Simulation summary

Within LDA on r²SCAN+rVV10 geometries, an unsupported (-111) nanosheet comprising 3 cationic layers of m-ZrO2 (P21/c) (in-plane lattice constants optimized, areas taken before relaxation, unpassivated) (remark: not checked against measurements) is found to have a surface energy per unit area (mean of both faces) of 1.19 J m-2, a relative energy ΔE referenced to monoclinic P21/c bulk of 549.5 meV per cation and a magnitude of the vacuum-level step across the film of 0.00 eV.
Within r²SCAN+rVV10, a (001) slab in vacuum with 6 cation layers cleaved from bulk θ-Al2O3 (space group C2/m) (indexing cell 11.8 × 2.9 × 5.6 Å, biaxial strain: +2%, adsorbates: none) (remark: not checked against measurements) is found to have a surface energy per unit area (mean of both faces, relative to the equally strained crystal) of 2.10 J m-2, an energy relative to the bulk α (corundum, R-3c) phase without strain of 490.5 meV per cation, an energy of the equally strained crystal that it was cut from relative to the bulk α (corundum, R-3c) phase without strain of 102.0 meV per cation and a magnitude of the vacuum-level step across the film of 0.00 eV.
a free-standing (001) film of 12 cation layers cut from polar orthorhombic (Pca21) Hf0.5Zr0.5O2 (polar axis c, Hf and Zr in alternate planes, with 2 H2O taken up on each face and 1 × (H⁺ taken off on the positive face and H⁺ added on the negative face) per 26 Å² cell) was studied in r²SCAN+rVV10 (remark: not checked against measurements), where its surface energy per unit area (mean of both faces, relative to the crystal and free H2O at 0 K) equals -0.19 J m-2, its relative energy (references: bulk monoclinic P21/c and free H2O, 0 K) equals 13.6 meV per cation and its energy of the parent bulk crystal relative to the bulk monoclinic (P21/c) phase equals 39.3 meV per cation.
Within r²SCAN+rVV10//rev-vdW-DF2, the (2 1 3) facet of niobium trialuminide (I4/mmm) (outer planes as cut: Al/Al/Al/Nb at depths of 0.0/0.4/0.7/1.1 Å, axes: 3.8 × 3.8 × 8.6 Å) (remark: not checked against measurements) is found to have a surface energy per unit area (at mid-range chemical potentials) of 2.22 J m-2.
Within HSE06 on r²SCAN+rVV10 geometries, a free-standing (011) film of 4 cation layers cut from polar orthorhombic (Pca21) HfO2 (polar axis c, with 3 H2O taken up on each face and 1 × (H⁺ taken off on the positive face and H⁺ added on the negative face) per 37 Å² cell) (remark: not checked against measurements) is found to have a surface energy per unit area (mean of both faces, relative to the crystal and free H2O at 0 K) of -0.09 J m-2, a relative energy (references: bulk monoclinic P21/c and free H2O, 0 K) of 19.7 meV per cation, an energy of the parent bulk crystal relative to the bulk monoclinic (P21/c) phase of 72.4 meV per cation and a reaction energy per cell of the bare film taking up H2O (negative when exothermic) of -8.360 eV.
a free-standing (10-10) film of 5 cation layers cut from wurtzite (P63mc) GaN (bare) was studied in r²SCAN+rVV10 (remark: not checked against measurements), where its surface energy per unit area (mean of both faces) equals 2.09 J m-2, its total energy with respect to the bulk wurtzite structure (space group P63mc) equals 431.9 meV per cation and its magnitude of the vacuum-level step across the film equals 0.00 eV.
Within rev-vdW-DF2, the (0 0 1) facet of iridium monosilicide (Pnma) (outer planes as cut: Ir/Si/Si/Ir at depths of 0.0/0.9/1.7/2.6 Å, axes: 5.6 × 3.3 × 6.3 Å) (remark: not checked against measurements) is found to have a surface energy per unit area of 2.91 J m-2.
The (101) surface of CuAl2 (I4/mcm) (outer planes as cut: Al/Al/Cu/Al at depths of 0.0/1.2/1.5/1.9 Å, axes: 6.0 × 6.0 × 4.9 Å) was studied in optB88-vdW//rev-vdW-DF2 (remark: not checked against measurements), where its surface energy per unit area (at mid-range chemical potentials) equals 1.05 J m-2.